Q: What does HSE06-D3(BJ)//r2SCAN+rVV10 with a ωB97M-V cluster correction give for the reaction O-SiH2I* + N2O → O-SiHI(OH)* + N2 (oxidant's insertion; following O-H* + SiH2I2 → O-SiH2I* + HI; the grafted Si is bonded to one O of the surface) on α-cristobalite SiO$_2$(101) at a hydroxyl coverage of 4.9 nm⁻² (one OH per silanol Si) (cell area 1.63 nm²) (remark: not checked against measurements)?
A: The intrinsic activation energy (adsorbed state to transition state) is 2.05 eV, the ΔE$_{TS}$ (vs. separated reactants) is 1.75 eV, the activation barrier for the reverse reaction, starting from the adsorbed products is 6.61 eV and the overall barrier for reaction and desorption, taken as the largest uphill energy difference from any earlier to any later state is 2.05 eV.

Q: What does harmonic transition-state theory on rev-vdW-DF2 give for Al(CH$_3$)$_2$BrCl(ads) → Al(CH$_3$)BrCl(ads) + CH$_3$(ads) on Al-terminated ZrAl3-type ZrAl$_3$(110) (remark: this method missed its lab check on barriers)?
A: The log10 of the forward rate constant in s⁻¹ at 200 °C is 0.4, the log10 of the forward rate constant in s⁻¹ at 300 °C is 2.4, the log10 of the forward rate constant in s⁻¹ at 400 °C is 3.8 and the log10 k$_b$ (s⁻¹ per site, unit coverages) at 300 °C is -2.1.

Task: estimate the DFT (PBEsol) result for N diffusion along the (10-13)[1-210] symmetric tilt grain boundary in hcp Ru (remark: the same calculation in r2SCAN missed its lab check).
Answer: Q along [1-210] (formation + migration) 1.42 eV, Q along [30-3-2] (formation + migration) 2.28 eV, activation energy in the easiest direction minus the bulk value 0.36 eV and segregation-corrected activation energy difference, Q$_{gb}$ + E$_{seg}$ − Q$_{bulk}$ (easiest direction) -0.98 eV

Q: What does r2SCAN-D4/SMD//B3LYP-D4 give for Si–N bond cleavage in the silicon nitride cluster model Si(NHSiH$_3$)(NH$_2$)$_2$-NH$_2$ by two HF molecules in aqueous solution (3 more waters included explicitly, 1 mol dm⁻³ etchant with its components already associated, proceeds associatively) (remark: this method missed its lab check; the change with temperature is unreliable; ωB97M-V's Si-N barriers are far below those from measured etch rates)?
A: The log10 of the per-bond transition state theory rate in s⁻¹ at 80 °C with 1 M preformed etchant complex is 6.5.

Task: estimate the r2SCAN meta-GGA result for diffusion of the pair of substitutional Cu and a vacancy on Ni sites along the coincidence interface of NiAl(110) with Si-terminated 3C-SiC(111) (matched at 10:14 surface cells, rotated by 10.9°, SiC strained by 1.4% and -0.6%) (remark: this method missed its lab check; an idealized interface; a path might leave an antisite behind).
Answer: energy barrier to migration along [1-10] 3.06 eV, excess migration barrier over bulk for the easiest direction 0.24 eV and migration barrier in the easiest direction minus the bulk's, plus the segregation energy -0.19 eV

Task: estimate the HSE06 on r2SCAN+rVV10 geometries result for polar orthorhombic (Pca21) HfO2 with Er on 6.25% of the cation sites and compensating vacancies on 1.56% of the O sites ((111) film at +2% biaxial strain, one quasi-random Hf30Er2O63 cell, uniform polarization reversal with oxygen crossing the cation planes, through Pbcm) (remark: not checked against measurements).
Answer: ferroelectric switching energy barrier 202.8 meV per formula unit

Q: What does r2SCAN+rVV10 give for the etch step *TiF + HF(g) → *TiF-F + H (on 1 O) (HF splitting its H-F bond; once the site has reacted with 1 HF) on adsorbate-free rutile-type TiO$_2$(110) (1.15 nm² supercell) (remark: sensitive to the slab's thickness)?
A: The Bader charge on the reacting Ti atom in the transition state is 2.39 e, the Bader charge on the reacting O atom in the transition state is -1.11 e, the Bader charge on the reacting F atom in the transition state is -0.77 e and the Bader charge on the reacting H atom in the transition state is 0.73 e.

Q: What does HSE06 hybrid DFT give for Bi on Hf's site in HfSiO4 in I41/amd (charge 0, spin 1/2, about D2d symmetry, nucleus: O with 1 Si at 1.62 Å and 2 Hf at 2.09 to 2.29 Å, 4.57 Å from the atom with the most spin, mean of 4 alike) (remark: the sign means little, as η is near 1)?
A: The C$_Q$(¹⁷O) is -2.86 MHz and the electric field gradient asymmetry parameter is 0.92.

Task: estimate the RPBE//rev-vdW-DF2 result for Rh(CH$_2$CHCH$_2$)$_3$* + O* → Rh(CH$_2$CHCH$_2$)$_2$* + CH$_2$CHCH$_2$O* on Rh(111) (remark: a lower path, on which other bonds change too, may exist; the barrier may be far too high, as the path may not begin at the reactant's lowest pose; only an estimate, as no saddle converged; the top lies below the separated reactants or products).
Answer: energy barrier measured from the isolated adsorbed reactants -0.09 eV

Q: What does G0W0@ωB97X-D3(BJ)//ωB97X-D3(BJ) give for gaseous Mo(EtCp)(CO)2(NO) (name: dicarbonyl(ethylcyclopentadienyl)(nitrosyl)molybdenum) (remark: not checked against measurements)?
A: The E$_B$ of occupied level 1 (numbered from the HOMO, degenerate levels grouped) is 7.7 eV, the E$_B$ of occupied level 2 (numbered from the HOMO, degenerate levels grouped) is 8.1 eV, the E$_B$ of occupied level 3 (numbered from the HOMO, degenerate levels grouped) is 8.4 eV, the E$_B$ of occupied level 4 (numbered from the HOMO, degenerate levels grouped) is 9.7 eV, the E$_B$ of occupied level 5 (numbered from the HOMO, degenerate levels grouped) is 12.8 eV and the E$_B$ of occupied level 6 (numbered from the HOMO, degenerate levels grouped) is 13.6 eV.

Q: What does rev-vdW-DF2 give for the band of the symmetric Si-Cl stretch of Cl bonded to Si (one mode per cell) at the reacting site after the step SiHCl3(g) → SiHCl2* + Cl* (at two bonded surface atoms (bare Ge and bare Ge)) on otherwise H-saturated Si(110) surface (1.3 nm² surface cell) (remark: the product may have lower forms)?
A: The harmonic frequency is 497 cm⁻¹.

Task: estimate the B3LYP-D4/C-PCM result for the first transition state for acid hydrolysis with H$_3$O⁺ of the SiO$_2$ cluster model Si(OSiH$_3$)F$_2$-OSiH$_3$ at its Si-O bond, in water (no further explicit waters, etchant at 1 mol/L, associative path; at this point: Si-O forms and H transfer).
Answer: Si–O distance to the leaving group 1.723 angstrom, imaginary-mode frequency ν$_i$ (magnitude) 146 cm⁻¹, length of the partially formed Si-O bond 2.322 angstrom and angle between the forming bond and the leaving-group bond 73 deg

Task: estimate the TASK result for C_O-H complex near the a-SiO$_2$/a-InGaZnO$_4$ interface (6.4 Å into the a-InGaZnO$_4$ from interface 2) (remark: one site in one model; includes a wider rearrangement of the stack; an unsure charge correction; its depth differs with its charge; the same calculation in HSE06 missed its lab check).
Answer: ε(+7/+5) − E$_{VBM}$, a-InGaZnO$_4$ 1.14 eV

Task: estimate the LAK on r2SCAN geometries result for an O atom (bonded to 5 Zn; to 4 Zn without the defect; 3.12 Å from the defect) at an O vacancy (charge 0; the missing O was bonded to 1 Ga and 2 Zn; nearest metals Zn at 1.3 Å, Ga at 1.6 Å, Ga at 2.8 Å, Zn at 2.9 Å and Zn at 3.4 Å) in amorphous phase of In-Ga-Zn-O with 1:3:6 cation stoichiometry (remark: such values missed their lab check; a learned potential made the glass).
Answer: ¹⁷O quadrupolar coupling constant C_Q 1.20 MHz

Task: estimate the r2SCAN meta-GGA result for a Zn atom (bonded to 4 O at 1.90 to 2.12 Å) in a-InZnO (In:Zn = 1:5) (no defects, quench #6) (remark: such values missed their lab check; a learned potential made the glass).
Answer: QCC C_Q for Zn-67 -25.0 MHz and quadrupolar asymmetry parameter η$_Q$ 0.59

Task: estimate the optB88-vdW//rev-vdW-DF2 result for the reaction Al(iPr-amd)(CH3)* → Al(iPr-amd)* + CH3* on Al/Cu-terminated η2-CuAl(001) (axes b < c < a) (iPr-amd: N,N'-diisopropylacetamidinate) (remark: the same calculation in rev-vdW-DF2 missed its lab check; the barrier may be far too high, as the path may not begin at the reactant's lowest pose).
Answer: activation energy from the adsorbed reactant 1.24 eV

Q: What does HSE06 on r2SCAN geometries give for an O atom (bonded to 3 In and 1 Zn; 2.81 Å from the defect) at an O vacancy (charge +2; the missing O was bonded to 2 In and 2 Zn; nearest metals Zn at 2.3 Å, In at 2.3 Å, In at 2.4 Å, Zn at 2.9 Å and Zn at 3.2 Å) in amorphous phase of In-Ga-Zn-O with 1:1:2 cation stoichiometry (remark: such values missed their lab check; a learned potential made the glass; includes a lasting rearrangement of the glass)?
A: The ¹⁷O quadrupolar coupling constant C_Q is 1.94 MHz.

Q: What does optB86b-vdW give for 6-layer WS$_2$ in AbA CaC BcB CaC AbA BcB stacking (stacking written from the bottom layer up, anion sites capitalized) (remark: not checked against measurements)?
A: The VBM energy with the top-side vacuum level set to zero is -5.413 eV and the energy of the conduction band bottom with the top-side vacuum level set to zero is -4.346 eV.

Task: estimate the HSE06 hybrid DFT result for Se substituting for As paired with Si substituting for As in zinc blende gallium arsenide in F-43m, No. 216 (charge-state-specific ground-state geometry).
Answer: hydrostatic strain-induced shift in formation energy for charge state q = 0 at ΔV/V = -1.5% 15 meV, hydrostatic strain-induced shift in formation energy for charge state q = 0 at ΔV/V = +1.5% -16 meV, change in defect formation energy at -2% biaxial strain in the (001) plane, most favorable orientation, charge state 0 13 meV, change in defect formation energy at +2% biaxial strain in the (001) plane, most favorable orientation, charge state 0 -31 meV, E$_{form}$(ε = -1%) − E$_{form}$(ε = 0), uniaxial σ ∥ [110], q = 0, lowest-energy orientation 4 meV and E$_{form}$(ε = +1%) − E$_{form}$(ε = 0), uniaxial σ ∥ [110], q = 0, lowest-energy orientation -8 meV

Task: estimate the LAK on r2SCAN geometries result for the P6₃mc phase of GaN with 1.39% of its gallium atoms replaced by indium (6.1×10²⁰ cm⁻³) (periodic charge-neutral doping, pristine r2SCAN lattice constants, SOC not included) (remark: not checked against measurements).
Answer: root-mean-square matrix element for electron scattering by dopants, multiplied by the cell volume, at wavevector transfer 0.40 Å⁻¹ and 0.65 eV from the band edge 46 eV Å³

Task: estimate the DD-r2SCAN result for Si substituting for B in hexagonal boron nitride (M$_{tot}$ = 0 μ_B at q = +1, M$_{tot}$ = 1 μ_B at q = 0) (remark: other motions may carry the capture; one vibration describes it poorly; the carrier changes its orbital on the way; from an extrapolated curve; such barriers missed their lab check, and real ones can be far lower).
Answer: Marcus activation energy for hole capture by the defect in charge state 0 0.35 eV

Q: What does HSE06 ΔSCF on r2SCAN+rVV10 geometries give for a C atom (bonded to 3 H and N; one of 6 alike) of intact adsorbed ZrCp(NMe2)3 on fluorinated monoclinic HfO$_2$(-111) surface (18.3 F/nm²) (adsorbate coverage of 0.76 per nm²) (remark: not checked against measurements; the surface is metastable, as it has a lower form; partly dissociated, with a bond stretched by over 18%; a bond of the surface opens)?
A: The ΔBE(C 1s) relative to C bound to 3 H and N in CpZr(NMe2)3 vapor is 1.50 eV.

Task: estimate the r2SCAN+rVV10 result for a (0001) slab in vacuum with 6 cation layers cleaved from bulk wurtzite GaN (space group P6_3mc) (OH⁻/H⁺ adsorbed on the positive/negative polar surface, 1 of each per 2×2 supercell of area 35 Å²) (remark: not checked against measurements; unsure, as the film's gap is nearly or fully closed in r2SCAN+rVV10; without spin, though a triplet is lower in r2SCAN+rVV10; it may have no barrier to the lower form; sensitive to the arrangement of H; only metastable).
Answer: difference in vacuum energy level, positively poled face minus negatively poled face -2.32 eV

Task: estimate the binary-encounter-Bethe (BEB) theory on G0W0 levels//ωB97X-D3(BJ) result for gaseous GaCl2Br (name: bromodichlorogallium) (remark: not checked against measurements).
Answer: electron energy at the peak of the ionisation cross section 69 eV